With r²SCAN, we obtain for MgCrRh<sub>14</sub> (space group P4/mmm, No. 123) a net spin moment of 0.00 μB/atom.

With r²SCAN, we obtain for Sr<sub>3</sub>Cu<sub>4</sub>Sn<sub>4</sub> (space group I-43m, No. 217) a density of electronic states at ε<sub>F</sub> of 0.44 per eV per atom.

Calculations on LiNiAcF<sub>6</sub> (space group P312, No. 149) with r2SCAN+U yield a mean atoms-in-molecules (AIM) charge on Li of 0.92 e, a mean atoms-in-molecules (AIM) charge on Ni of 1.49 e, a mean atoms-in-molecules (AIM) charge on Ac of 2.51 e and a mean atoms-in-molecules (AIM) charge on F of -0.82 e.

With r²SCAN, we obtain for CaLaPdAg (space group F-43m, No. 216) an E<sub>form</sub> of -0.51 eV/atom.

With r2SCAN+rVV10, we obtain for K2TlPaS4 (space group P2/m) an average Bader volume per K atom of 22.0 Å³, an average Bader volume per Tl atom of 30.4 Å³, an average Bader volume per Pa atom of 19.4 Å³ and an average Bader volume per S atom of 33.1 Å³.

Calculations on K<sub>2</sub>PdICl<sub>3</sub> (space group Amm2, No. 38) with r2SCAN+rVV10 yield an I quadrupolar coupling constant C<sub>Q</sub> (absolute value) of 1103 MHz and a position of the highest-frequency peak in the iodine NQR spectrum of 331 MHz.

With r²SCAN, we obtain for Zr<sub>3</sub>Pd<sub>2</sub>Ga<sub>4</sub> (space group C2/m, No. 12) a distance between the nearest palladium and gallium atoms of 2.54 Å and a distance between the nearest zirconium and gallium atoms of 2.85 Å.

With r²SCAN, we obtain for gamma-sodium tetrafluoroberyllate (space group Pnma, No. 62) an average Bader volume per Na atom of 8.3 Å³, an average Bader volume per Be atom of 1.3 Å³ and an average Bader volume per F atom of 16.7 Å³.

With r²SCAN, we obtain for AuCu3-type YbTl<sub>3</sub> (remark: metallic, and in good metals electrons carry most of the heat) a bulk modulus divided by modulus of rigidity of 2.55, a longitudinal wave velocity of 2.26 km s⁻¹, a transverse sound velocity of 1.15 km s⁻¹, a Debye-averaged speed of sound of 1.29 km s⁻¹, a Debye characteristic temperature of 127 K and an amorphous limit of the lattice thermal conductivity of 0.28 W/mK.

With r2SCAN+rVV10, we obtain for Mg<sub>3</sub>SnTe<sub>4</sub> (space group I-42m, No. 121) an energy separation between the two highest valence bands of 1.77 eV.

With r2SCAN+rVV10, we obtain for SrCa<sub>2</sub>N (space group R-3m, No. 166) an interband imaginary permittivity ε″ at 0.5 eV of 3.8, an interband imaginary permittivity ε″ at 0.75 eV of 6.1, an interband imaginary permittivity ε″ at 1 eV of 14, an interband imaginary permittivity ε″ at 1.25 eV of 16, an interband imaginary permittivity ε″ at 1.5 eV of 14 and an interband imaginary permittivity ε″ at 2 eV of 5.9.

Calculations on VH2P3O10 (space group P21/c) with r2SCAN+U shifted to the HSE06 gap yield a n at 589 nm along the indicatrix axis 22° from the crystallographic c axis of 1.59, a refractive index for 589 nm light polarised parallel to the b-axis of 1.62 and a n (λ = 589 nm, E at 45° to a) of 1.63.

Calculations on Sc<sub>2</sub>Pt<sub>4</sub>GaSi<sub>3</sub> (space group P-4m2, No. 115) with r²SCAN yield a reflectivity for light of wavelength 450 nm of 45 %, a reflectivity for light of wavelength 550 nm of 43 %, a reflectivity for light of wavelength 633 nm of 48 % and a reflectivity for light of wavelength 650 nm of 49 %.

Calculations on Bi2SbS4Cl (space group C2/m) with r2SCAN+rVV10 shifted to the HSE06 gap yield a refractive index for 589 nm light polarised parallel to the b-axis of 3.85, a principal refractive index at 589 nm (axis nearly normal to the ab plane) of 3.77 and a n (λ = 589 nm, E at 3° to a) of 4.47.

Calculations on Y<sub>2</sub>NiPt<sub>3</sub>Si<sub>4</sub> (space group P-4m2, No. 115) with r²SCAN yield an incompressibility of 162 GPa.

With r2SCAN with spin–orbit coupling, we obtain for CuInZrS<sub>3</sub> (space group P2<sub>1</sub>/m, No. 11) a SOC-induced valence-band spin splitting of 0.00 meV, a valence-band spin-splitting coefficient α of 0.00 eV Å, a spin splitting of the conduction band of 0.00 meV and a coefficient α of the linear-in-k spin splitting in the conduction band of 0.00 eV Å.

Calculations on Ba6NiPdAu2 (space group R3) with r²SCAN yield a Ba 5d projected DOS at the Fermi level (states/eV per Ba atom) of 0.49, a Ni 3d projected DOS at the Fermi level (states/eV per Ni atom) of 0.15, a Pd 4d projected DOS at the Fermi level (states/eV per Pd atom) of 0.047 and an Au 5d projected DOS at the Fermi level (states/eV per Au atom) of 0.015.

With r²SCAN, we obtain for Na<sub>2</sub>BeGeSe<sub>4</sub> (space group I-4, No. 82) a m<sub>e</sub>* of 1.60 m_e.

Calculations on BaAg<sub>2</sub>Al<sub>6</sub> (space group P4/mmm, No. 123) with r²SCAN yield an unscreened Drude plasma energy of 5.88 eV, a lowest of the three principal unscreened plasma energies of 3.36 eV, an energy of the lowest-lying plasmon of 12.09 eV, a plasmonic figure of merit −ε′/ε″ at 633 nm of 0.47, a solar absorptance of an opaque sample of 25 % and a visible light transmission (VLT) through a 10 nm film of 15 %.

Calculations on Ga<sub>2</sub>CrTe<sub>4</sub> (space group P-3m1, No. 164) with r2SCAN+rVV10 yield an E<sub>form</sub> of -0.38 eV/atom.

With r²SCAN, we obtain for calcium orthostannate (space group P4<sub>2</sub>/ncm, No. 138) a m<sub>e</sub>* (DOS) of 0.43 m_e, a N<sub>c</sub> at 300 K of 7.1e+18 cm^-3, an E<sub>CB2</sub> − E<sub>CB1</sub> of 0.53 eV, a m<sub>h</sub>* of 4.9 m_e, a valence band DOS mass of 14 m_e and a N<sub>V</sub> (300 K) of 1.3e+21 cm^-3.

With r²SCAN, we obtain for Ca<sub>2</sub>NiAsN (space group P4/mmm, No. 123) an E<sub>form</sub> of -0.90 eV/atom.

Calculations on Cs2EuBr4 (space group I4/mmm) with r2SCAN+rVV10 shifted to the HSE06 gap yield a n<sub>o</sub>(589 nm) of 1.68 and a n (E ∥ c, λ = 589 nm) of 1.66.

Calculations on SrCoTaO<sub>5</sub> (space group C2/c, No. 15) with r2SCAN+U yield a VB1–VB2 splitting in the spin channel of the VBM of 0.00 eV.